Calculated properties

CrMnAl in I4mm, (100) surface, 4.2 Å thick film by DFT (PBEsol) (remark: doubtful: the cell's symmetry or starting geometry may have kept it from a lower structure) => mean distance to the nearest neighbour 2.289 Å, distance between the film's outermost nuclei 3.380 Å, shortest distance between two atoms 1.883 Å